## amorphous mixed oxide of indium, gallium and zinc in the atomic proportions 1:4:1, O atom (bonded to 3 Ga; 3.80 Å from the defect) at an O vacancy holding one H (charge +1; as H on metal; the missing O was bonded to 1 In and 2 Ga; nearest metals Ga at 1.8 Å, Ga at 1.9 Å, In at 2.4 Å, Ga at 3.2 Å and Ga at 3.5 Å)
DFT (r2SCAN) results
remark: not checked against measurements; a learned potential made the glass; without the cell's charged background, about 0.2 eV higher per unit of positive charge; with the core hole its sign may differ
initial-state O 1s binding-energy shift (relative to its element's mean in the defect-free film): 0.31 eV
initial-state O 1s binding-energy shift (relative to the same atom without the defect): 0.02 eV

## amorphous Ga-Zn oxide (Ga:Zn = 5:1), O atom (bonded to 3 Ga; 2.52 Å from the defect) at an O vacancy holding two H (charge 0; as two H on metals; the missing O was bonded to 3 Ga; nearest metals Ga at 1.7 Å, Ga at 1.9 Å, Ga at 2.3 Å, Ga at 3.3 Å and Ga at 3.4 Å)
DFT (r2SCAN) results
remark: not checked against measurements; a learned potential made the glass; with the core hole its sign may differ
initial-state O 1s binding-energy shift (relative to its element's mean in the defect-free film): -0.18 eV
initial-state O 1s binding-energy shift (relative to the same atom without the defect): -0.16 eV